| Formula | Symmetry | Method | Remark | Heat of formation [eV atom⁻¹] | experimental value |
|---|---|---|---|---|---|
| orthorhombic BaSr | Cmmm, #65 | r2SCAN+D3(BJ) | - | 0.00 | - |
| Y3Ga2InN6 | C2/m | HSE06 | - | -0.77 | - |
| triclinic MnScAlS2Se2 | P1, #1 | TPSS | doubtful: it includes the strain energy of another functional's geometry | -1.07 | - |
| orthorhombic WGe5C6 | C222, #21 | r2SCAN+SOC | - | 0.53 | - |
| monoclinic Mg4SbPN6 | Cm, #8 | HSE06 | doubtful: it includes the strain energy of another functional's geometry | -0.68 | - |
| tetragonal SrCaSe6 | P-4, #81 | AM05 | - | -1.00 | - |
| Fe3PbSi2 | P-6m2 | r2SCAN | - | 0.18 | - |
| monoclinic RbAgAsCl6 | C2, #5 | r2SCAN | - | -1.00 | - |
| tetragonal Au4TeSe5 | I4/m, #87 | HSE06 | - | 0.13 | - |
| Nb3Ta2Mo | Amm2 | PET-OMat-S (machine-learned potential) | - | -0.04 | - |
| CdHgZn4S2Te4 | C222 | PET-MAD-S 1.6 (machine-learned potential) | - | -0.59 | - |
| hexagonal Ta2PtAl3 | P63/mmc, #194 | rev-vdW-DF2 | - | -0.61 | - |
| tetragonal YNiCuSi2 | I-4m2, #119 | BLYP | - | -0.59 | - |
| tetragonal V2Al | I4/mmm, #139 | PET-OMAD-S (machine-learned potential) | - | -0.14 | - |
| tetragonal LiAgGa2Te4 | I-4, #82 | MS2 | doubtful: it includes the strain energy of another functional's geometry | -0.45 | - |
| Hg3STeSe | Cc | BEEF-vdW | - | -0.05 | - |
| tetragonal Cd4HgSeTe4 | I-4, #82 | PBEsol | - | -0.37 | - |
| orthorhombic K2Pd3Te4 | Fmmm, #69 | r2SCAN+rVV10+SOC | - | -0.67 | - |
| tetragonal Ga4SnSb2Te | I-42m, #121 | PBEsol+D3(BJ) | - | -0.08 | - |
| tetragonal Rh3CuTi4 | P4/mmm, #123 | MS1 | doubtful: it includes the strain energy of another functional's geometry | -0.65 | - |
| monoclinic In2Ga2SeS2Te | Cm, #8 | SevenNet-0+D3(BJ) (machine-learned potential) | - | -0.52 | - |
| cubic NbPtIn | F-43m, #216 | LDA | - | -0.45 | - |
| orthorhombic VNb2CN2 | Amm2, #38 | RPA@r2SCAN | - | -0.84 | - |
| tetragonal ScAlSi | I4/mmm, #139 | SG4 | - | -0.64 | - |
| tetragonal Ti2Cd | I4/mmm, #139 | AM05 | - | -0.14 | - |
| orthorhombic calcium metasilicate | P212121, #19 | r2SCAN | - | -3.20 | CaSiO3 (wollastonite, P-1): formation enthalpy = -3.379 eV/atom (298 K, derived from reaction equilibria, phase equilibrium experiments) |
| tetragonal Ru4RhAl5 | P4/m, #83 | WC | doubtful: it includes the strain energy of another functional's geometry | -0.73 | - |
| orthorhombic CaPb4S5 | Immm, #71 | r2SCAN | - | -1.04 | - |
| tetragonal silver bismuth tungstate | I-4, #82 | WC | - | -1.79 | - |
| tetragonal Rb2TaSBr5 | I4mm, #107 | PET-OMat-S+D3(BJ) (machine-learned potential) | - | -1.57 | - |
| orthorhombic CdMgSSe | Pmn21, #31 | PET-OMat-S (machine-learned potential) | - | -0.97 | - |
| trigonal La3SeS2 | P-3m1, #164 | PET-OMAD-S (machine-learned potential) | - | -2.00 | - |